[CCSD(T) with measured sublimation enthalpies and rev-vdW-DF2's formation energy of the solid] net deposition reaction WO2Cl2 (g) + 10 SiH3Cl (g) -> WSi2 (s) + 6 SiCl2 (g) + 2 SiO (g) + 15 H2 (g): reaction enthalpy ΔH at T = 298 K = 8.75 eV
[ωB97M(2) with measured sublimation enthalpies] the reaction Pt(CH3)3Cp(g) + 23 O3(g) → Pt(s) + 8 CO2(g) + 23 O2(g) + 7 H2O(g) (remark: the same calculation in ωB97M-V missed its lab check): reaction enthalpy ΔH at T = 298 K = -94.06 eV
[ωB97M-V with measured sublimation enthalpies] the reaction MoCp2Cl2(g) + 5/3 O2(g) → Mo(s) + 4/3 CpH(g) + 10/3 CO(g) + 2 HCl(g) (remark: this method missed its lab check): reaction enthalpy ΔH at T = 298 K = -4.07 eV
[ωB97M-V with measured sublimation enthalpies and rev-vdW-DF2's formation energy of the solid] the reaction 1/2 [ScI3]2(g) + 4 SiHCl3(g) → ScSi(s) + 3 SiCl3I(g) + 1/2 H2(g) + 3 HCl(g) (remark: this method missed its lab check): reaction enthalpy ΔH at T = 298 K = 3.52 eV